Calculated properties

crystal  space group  case  method  remark  result
4H-SiC  P63mc  Mg–Ti complex (Mg_Si–Ti_Si), hk configuration on Si sites, total magnetic moment 3 μ_B for q = +1 and 2 μ_B for q = 0  HISS  the spin is unsure; the pair isn't bound at some charges; such values missed their lab check  vertical optical emission energy, conduction band to defect, charge +1 before capture 2.91 eV; vertical valence-band-to-defect transition energy, initial charge +1 0.77 eV
amorphous phase of In-Ga-Zn-O with 3:1:1 cation stoichiometry  -  Zn atom (bonded to 4 O; 2.34 Å from the defect) at interstitial H (charge -1; as a hydroxyl; nearest metals In at 2.3 Å, Zn at 2.3 Å, Zn at 2.6 Å, In at 2.7 Å and In at 2.8 Å)  r2SCAN  not checked against measurements; a learned potential made the glass; it may ionize in a larger cell; metals trap two of the electrons, and in HSE06 such forms are almost never as stable as charge +1; without the cell's charged background, about 0.2 eV higher per unit of positive charge; with the core hole its sign may differ  initial-state ΔBE(Zn 1s) vs. the Zn mean in the defect-free film 0.34 eV; change in the atom's initial-state Zn 1s binding energy on introducing the defect 0.23 eV
Ga vacancy near the interface of SiO2 on polar GaN  -  3.3 Å inside GaN from its Ga-polar (0001) interface with SiO2 (interface 1), bonded to 4 N  r2SCAN  one site in one model; the same calculation in HSE06 missed its lab check  thermodynamic charge-state transition energy (0/-1) from the valence band top of GaN 0.60 eV
ligand-exchange pathway from Ti(C2H5)Cl3 + Zn(C2H5)2 to Ti(C2H5)2Cl2 + Zn(C2H5)Cl in the gas phase  -  -  ωB97M-V//ωB97X-D3(BJ)  not checked against measurements; the saddle lies below the separated products; a lower saddle may exist  singlet TS enthalpy relative to isolated reactants (T = 298 K) 1.1 kJ mol⁻¹
α-Ga2O3 (R-3c) with 1.56 % of the Ga atoms substituted by W, i.e. 6.5×10²⁰ W per cm³  -  periodic dopants in the neutral charge state, lattice vectors of the r2SCAN-relaxed undoped host, spin-orbit effects omitted  LAK on r²SCAN geometries  not checked against measurements  band centre of the minority-spin W d states in the conduction band above the VBM 6.73 eV; bottom of the minority-spin tungsten d level in the conduction band above the valence band edge 6.54 eV; minority-spin W d CB-resonance top, E − E_VBM 6.95 eV; electron occupancy of the spin-down (minority) W d level in the conduction band 0.0 %; W projection of the minority-spin W d-like band in the CB 55 %
amorphous phase of In-Ga-Zn-O with 1:2:1 cation stoichiometry  -  In atom (bonded to 6 O at 2.10 to 2.41 Å), quenched sample no. 5, free of defects  LAK on r²SCAN geometries  such values missed their lab check, which had only other elements; a learned potential made the glass  ¹¹⁵In NMR quadrupolar coupling parameter C_Q -233 MHz
the reaction Ni(CO)4* → Ni(CO)3* + CO* on Al/Ni-terminated NiAl(110) precovered with 4.3 C2H5 per nm²  -  0.94 nm² cell  rev-vdW-DF2  this method missed its lab check on clean surfaces' barriers; the layer rearranges into a higher form than its reference, and a lower one may exist  forward activation barrier from the adsorbed reactant 0.13 eV
polar orthorhombic HfO2 (space group Pca2_1) with 3.12% of the cations replaced by Y and 3.12% by V  -  zero stress, single Hf30YVO64 SQS, homogeneous polarization switching via Pbcm, O ions crossing the cation planes  r²SCAN+rVV10  -  transition-state volume per cation 32.33 Å³; calculated energy gap (at the transition state) 2.00 eV
InGaZnO4 (amorphous, quench rate = 3 K/ps)  -  O atom (neighbours Ga at 1.88 Å (which has 4 O), Ga at 1.88 Å (5 O), In at 2.07 Å (5 O); 3.93 Å from the defect) at an O vacancy (charge 0; the missing O was bonded to 2 In, 1 Ga and 1 Zn; nearest metals Zn at 1.5 Å, In at 1.9 Å, Ga at 2.1 Å, In at 3.0 Å and Ga at 3.6 Å), broadening width 1 eV, energies corrected to reproduce the experimental peak in ZnO  LAK with a full core hole on r²SCAN geometries  such values missed their lab check; a learned potential made the glass; includes a lasting rearrangement of the glass  E_onset (O K-edge, σ = 0.25 Mb) 532.38 eV; O K-edge absorption centroid position in the 528–548 eV window 538.62 eV; 1st peak energy in O K-XANES (of 2 peaks) 533.5 eV; O K-edge NEXAFS peak energy (2nd peak out of 2) 536.9 eV
SiO2(101) (α-cristobalite, single SiOH: 4.9 nm⁻²)  -  I atom (bonded to Al; accepting an H bond from O; one of 3 alike) of intact adsorbed AlI3, adsorbate coverage of 0.61 per nm²  r²SCAN ΔSCF on r²SCAN+rVV10 geometries  not checked against measurements  I 3d5/2 XPS chemical shift referenced to the I atom bonded to Al in the free AlI3 molecule -0.91 eV; initial-state contribution to the I 3d5/2 core-level shift relative to I bonded to Al in gas-phase AlI3 -0.35 eV; final-state component ΔE_final of the I 3d5/2 shift from I bonded to Al in AlI3 gas -0.56 eV
ordered Ga0.75Al0.25P  P-43m  Sn replacing P, chemically ordered alloy  HSE06  -  dNN(Sn–Ga) at q = +1 2.57 angstrom; Sn displacement from the ideal lattice site, charge state +1 0.07 angstrom; dNN(Sn–Ga) at q = 0 2.54 angstrom; Sn displacement from the ideal lattice site, charge state 0 0.09 angstrom; dNN(Sn–Ga) at q = -1 2.51 angstrom; Sn displacement from the ideal lattice site, charge state -1 0.03 angstrom
the aqueous cleavage of the Si-Ge bond of SiH(GeH3)2-GeH3 (a cluster model of SiGe) by NH2O⁻  -  3 further explicit waters, etchant at 1 mol/L, associative path  ωB97M-V/C-PCM//B3LYP-D4  this method missed its lab check; the change with temperature is unreliable; ωB97M-V's barriers for Ge and SiGe are far above those from measured etch rates  log10 k (Eyring, per bond, k in s⁻¹, 80 °C, 1 M etchant) 3.9
GaN(10-10) with one OH on each top Ga and one H on each top N, after adsorption of 2.0 HF per nm²  -  reaction HF(g) → HF(surface, split or whole), 0.99 nm² surface cell  rev-vdW-DF2//r²SCAN+rVV10  not checked against measurements; a rebuilt layer, which a real surface needn't reach  coverage-averaged reaction energy, 0 → this coverage -0.99 eV; mean reaction energy between 1.0 nm⁻² and this coverage -0.86 eV
all-amorphous HfO2-on-SiO2 stack  -  Si atom (bonded to 4 O at 1.61 to 1.66 Å; 3.8 Å from the defect's centre; 0.8 Å into the amorphous SiO2 from the interface) at interstitial O (charge 0; 1.8 Å into the amorphous HfO2 from the interface) in a stack  HSE06 ΔSCF  atoms' shifts narrowly missed their lab check; one small model of the interface; includes a wider rearrangement of the stack; atoms move off their sites; the frozen core made Si's shifts 12% too large in test molecules  Si 2p core-electron binding energy shift (ΔCEBE), zeroed at the interior average of the amorphous SiO2 film without the defect 0.23 eV
clean amorphous HfO2  -  C atom (in C2H3O2; bonded to 3 H and C) of reacted acetic acid (split into C2H3O2 (on Hf) and H (on O)), adsorbate coverage of 0.84 per nm²  r²SCAN ΔSCF on r²SCAN+rVV10 geometries  its lab check passed, but had no case like this; one small patch, and a learned potential made the glass; other products may be lower  C 1s BE (vs. E_vac of the adsorbate-free surface, one-point calibration to experiment) 290.55 eV
the intermediate in the aqueous oxidation of the Si-Si bond of SiF3-Si(GeH3)3 (a cluster model of SiGe) by HO2⁻  -  3 further explicit waters, etchant at 1 mol/L, multistep oxidation; at this point: adduct  ωB97M-V/SMD//B3LYP-D4  -  WBI of the Si–Si bond to the leaving group 0.82; charge of the central Si in Knizia's intrinsic atomic orbital scheme 1.69 e; intrinsic atomic orbital (IAO) charge of the departing silicon -0.14 e; bond order (Wiberg) of the new Si–O linkage 0.55
orthorhombic Hf0.5Zr0.5O2(100)/amorphous SiO2 stack  -  Si atom (bonded to 4 O at 1.58 to 1.69 Å; 2.6 Å from the defect's centre; 0.9 Å into the amorphous SiO2 from the interface) at an O vacancy (charge +2; 0.4 Å into the orthorhombic Hf0.5Zr0.5O2 from the interface) in a stack  HSE06  one small model of the interface; the alloy is an ordered stand-in  q_IAO(Si) in the ground state 1.76 e
thermal ALD of Pt on Pt(111) from Pt(CH3)3Cp, then H2O  -  doses: 10 Pa for 2 s then 100 Pa for 10 s, with 5 s purges  a mean-field microkinetic model on r²SCAN+rVV10//rev-vdW-DF2 (worse than guessing on published processes)  this model missed its lab check; the precursor already loosens a ligand as it lands; the model has no sink for the precursor's carbon, so any that stays limits growth; no growth of Pt, with solid C favoured; that may be false, as this functional puts deposition too far uphill  net Pt growth per cycle at 200 °C 0.00 atoms/nm²; net Pt growth per cycle at 300 °C 0.00 atoms/nm²
B1 MgO  -  B–Na complex (B_Mg–Na_Mg), charge +1, spin 1/2, about C1 symmetry, nucleus: B with 3 O at 1.38 to 1.41 Å and 3 Mg at 2.41 to 2.45 Å, part of the defect, 2.96 Å from the atom with the most spin  PBEsol on HSE06 geometries  -  isotropic ¹¹B hyperfine coupling constant -0.08 MHz; axial part b of the boron-11 hyperfine tensor (where A∥ = a + 2b) 0.54 MHz; boron-11 quadrupole coupling constant (QCC) 3.19 MHz; N↑ − N↓ in the atom's Voronoi cell 0.000 electrons
(CH3)2NNH2(ads) on NH-precovered Ru(0001) with a NH areal density of 9.8 × 10^14 cm⁻²  -  surface cell area 1.02 nm²  rev-vdW-DF2  -  C–N bond length in the adsorbate 1.46 angstrom; N–N bond distance in the adsorbate 1.43 angstrom
TiAlN2  I41/amd  In on N's site, an ordered alloy  RPBE on r²SCAN geometries  not checked against measurements  E_sol(In) vs. bulk In and N2 12.70 eV
Co(CO)3(NO)/(CH3)3CNH2 thermal ALD process for Co on Co(0001)  -  doses: 10 Pa for 2 s then 100 Pa for 10 s, with 5 s purges  a mean-field microkinetic model on r²SCAN+rVV10//rev-vdW-DF2 (worse than guessing on published processes)  this model missed its lab check; the model has no sink for the precursor's carbon, so any that stays limits growth; unlimited, CVD-like growth from an endless supply of gas, with solid Co3O4 favoured  net Co growth per cycle at 300 °C 1400 atoms/nm²; net Co growth per cycle at 400 °C 71000 atoms/nm²
CuCl2(s)  C2/m  etch reaction CuCl2(s) + dmpe(g) → CuCl2(dmpe)(g) (dmpe = 1,2-bis(dimethylphosphino)ethane)  rev-vdW-DF2//r²SCAN+rVV10  only r2SCAN+rVV10 has a lab check's verdict  overall reaction energy per removed atom -0.44 eV
the reaction MoN(CO)3* → Mo(CO)3* + N* on Mo/N-terminated β-Mo2N(001)  -  -  harmonic transition-state theory on r²SCAN+rVV10//rev-vdW-DF2  the same calculation in rev-vdW-DF2 missed its lab check on barriers; a ligand is bound by another atom than usual  common logarithm of the rate constant of the back reaction in s⁻¹ per site, at 300 °C and unit coverages 7.8